Within PBEsol ΔSCF on r2SCAN+rVV10 geometries, a surface Al atom (bonded to 4 O, and to Br of the adsorbate; 1.6 Å below the adsorbate-free surface's top heavy atom) beside reacted HBr (split into Br (on Al) and H (on O)) on hydroxylated α-Al2O3(0001), with 5.1 terminal OH and 5.1 bridging OH per nm² (coverage 0.73 per nm²) (remark: its lab check passed, but had no case like this; other products may be lower) is found to have a core-level Al 2p3/2 binding-energy shift (relative to the substrate's own line) of 0.56 eV.
An Al atom (bonded to 3 C, and to O of the surface) of intact adsorbed AlMe3 on α-quartz SiO₂(10-10) (vicinal silanol density 7.6 nm⁻²) (adsorbate coverage of 0.76 per nm²) was studied in PBEsol ΔSCF on r2SCAN+rVV10 geometries (remark: not checked against measurements), where its core-level Al 2p3/2 binding-energy shift (relative to Al bonded to 3 C in gaseous AlMe3) equals -1.42 eV.
Within r2SCAN ΔSCF on r2SCAN+rVV10 geometries, an Al atom (bonded to 3 C, and to O of the surface) of intact adsorbed AlEt3 on pristine monoclinic ZrO₂(-111) (adsorbate coverage of 0.75 per nm²) (remark: not checked against measurements) is found to have a core-level Al 2p3/2 binding-energy shift (relative to Al bonded to 3 C in gaseous AlEt3) of -1.72 eV, an initial-state part of the Al 2p3/2 shift (relative to Al bonded to 3 C in gaseous AlEt3) of -0.38 eV and a final-state (screening) part of the Al 2p3/2 shift (relative to Al bonded to 3 C in gaseous AlEt3) of -1.34 eV.
Within RPBE ΔSCF on r2SCAN+rVV10 geometries, an Al atom (in C2H6Al; bonded to 2 C, and to 5 Cu of the surface) of the adsorbed product of the step AlMe3 → AlMe2* + Me* on clean Cu(110) surface (adsorbate coverage of 0.93 per nm²) (remark: not checked against measurements; the product may have lower forms) is found to have a core-level Al 2p3/2 binding-energy shift (relative to Al bonded to 3 C in gaseous AlMe3, after adding the adsorbate-free surface's work function) of -2.36 eV.
A surface Al atom (bonded to F and 3 N; 1.7 Å below the adsorbate-free surface's top heavy atom; one of 3 alike) beside intact adsorbed ZnEt2 on AlN(0001), with three F for every four top Al atoms (coverage 1.00 per nm²) was studied in HSE06 ΔSCF on r2SCAN+rVV10 geometries (remark: its lab check passed, but had no case like this; the slab has an unscreened polarization field; the slab's own field lowers the top's lines by roughly 0.55 eV against the substrate's; at best metastable, as a reacted form is lower; a bond of the surface opens), where its core-level Al 2p3/2 binding-energy shift (relative to the substrate's own line) equals -0.34 eV.
Within HSE06 ΔSCF on r2SCAN+rVV10 geometries, an Al atom (bonded to 3 Cl, and to 2 N of the surface) of intact adsorbed AlCl3 on β-Si₃N₄(10-10) slab terminated by 4.5 NH₂ and 4.5 NH per square nanometer of surface (adsorbate coverage of 0.76 per nm²) (remark: not checked against measurements) is found to have a core-level Al 2p3/2 binding-energy shift (relative to Al bonded to 3 Cl in gaseous AlCl3) of -3.88 eV.
Within PBEsol ΔSCF on r2SCAN+rVV10 geometries, an Al atom (bonded to 3 C, and to Ge of the surface) of intact adsorbed AlEt3 on clean (100) surface of germanium with p(2×2) ordering of buckled dimers (adsorbate coverage of 0.78 per nm²) (remark: not checked against measurements; at best metastable, as a reacted form is lower) is found to have a core-level Al 2p3/2 binding-energy shift (relative to Al bonded to 3 C in gaseous AlEt3) of -2.54 eV.
An Al atom (in C2H5Al; bonded to C, and to 3 Pt of the surface) of reacted AlEt3 (split into C2H5Al (on Pt) and 2 × C2H5 (on Pt)) on clean Pt(111) surface (adsorbate coverage of 0.94 per nm²) was studied in r2SCAN ΔSCF on r2SCAN+rVV10 geometries (remark: not checked against measurements; other products may be lower), where its core-level Al 2p3/2 binding-energy shift (relative to Al bonded to 3 C in gaseous AlEt3, after adding the adsorbate-free surface's work function) equals -0.84 eV, its initial-state part of the Al 2p3/2 shift (relative to Al bonded to 3 C in gaseous AlEt3, after adding the adsorbate-free surface's work function) equals 2.16 eV and its final-state (screening) part of the Al 2p3/2 shift (relative to Al bonded to 3 C in gaseous AlEt3, after adding the adsorbate-free surface's work function) equals -3.00 eV.
An Al atom (bonded to 2 C and Cl, and to Ge of the surface) of intact adsorbed AlMe2Cl on (100)-oriented Si₀.₅Ge₀.₅ with a bare surface (tilted dimers, p(2×2) superstructure) (adsorbate coverage of 0.82 per nm²) was studied in PBEsol ΔSCF on r2SCAN+rVV10 geometries (remark: not checked against measurements; one random arrangement of the alloy; at best metastable, as a reacted form is lower), where its core-level Al 2p3/2 binding-energy shift (relative to Al bonded to 2 C and Cl in gaseous AlMe2Cl) equals -2.53 eV.
Within HSE06 ΔSCF on r2SCAN+rVV10 geometries, an Al atom (bonded to O and 2 C, and to O of the surface) of intact adsorbed AlMe2(OiPr) on 4H-SiC(0001) surface with one OH bonded to each topmost Si atom (adsorbate coverage of 1.02 per nm²) (remark: not checked against measurements; an idealized termination) is found to have a core-level Al 2p3/2 binding-energy shift (relative to Al bonded to O and 2 C in gaseous AlMe2(OiPr)) of -1.56 eV.
An Al atom (in C6H19AlN3; bonded to 3 N, and to O of the surface) of reacted Al(NMe2)3 (turned into C6H19AlN3 (with H from the slab, on O)) on Si(100)-(2×1) slab with one OH at the same end of every dimer in a row and one H at the opposite end (adsorbate coverage of 0.85 per nm²) was studied in PBEsol ΔSCF on r2SCAN+rVV10 geometries (remark: not checked against measurements; the surface is metastable, as it has a lower form; other products may be lower), where its core-level Al 2p3/2 binding-energy shift (relative to Al bonded to 3 N in gaseous Al(NMe2)3) equals -0.73 eV.
An Al atom (in AlCl; bonded to Cl, and to 3 O of the surface) of the adsorbed product of the step O-H* + O-AlCl2* → (O)2AlCl* + HCl (earlier: AlCl3 monomer binds at O-H and loses Cl as HCl) on amorphous InGaZnO4 with 6.9 OH per nm² (coverage 0.86 per nm²) was studied in PBEsol ΔSCF on r2SCAN+rVV10 geometries (remark: not checked against measurements; one small patch, and a learned potential made the glass; the surface is metastable, as it has a lower form; the product may have lower forms), where its core-level Al 2p3/2 binding-energy shift (relative to Al bonded to 3 Cl in gaseous AlCl3) equals -4.17 eV.
Within HSE06 ΔSCF on r2SCAN+rVV10 geometries, an Al atom (in C3H7AlO; bonded to O, and to 3 O of the surface) of the adsorbed product of the step O-H* + O-AlMe(OiPr)* → (O)2Al(OiPr)* + CH4 (earlier: AlMe2(OiPr) monomer binds at O-H and loses Me as CH4) on La₂O₃(0001) (hexagonal, hydroxylated, 10.0 OH/nm²) (adsorbate coverage of 0.83 per nm²) (remark: not checked against measurements; one of several forms of this termination; the surface is metastable, as it has a lower form; the product may have lower forms; a little less sure, as it converged slowly) is found to have a core-level Al 2p3/2 binding-energy shift (relative to Al bonded to O and 2 C in gaseous AlMe2(OiPr)) of -2.89 eV.
An Al atom (in C2H6Al; bonded to 2 C, and to 2 Al of the surface) of the adsorbed product of the step AlHMe2 → AlMe2* + H* on clean Al(111) surface (adsorbate coverage of 0.91 per nm²) was studied in RPBE ΔSCF on r2SCAN+rVV10 geometries (remark: not checked against measurements; the product may have lower forms), where its core-level Al 2p3/2 binding-energy shift (relative to Al bonded to H and 2 C in gaseous AlHMe2, after adding the adsorbate-free surface's work function) equals -3.40 eV.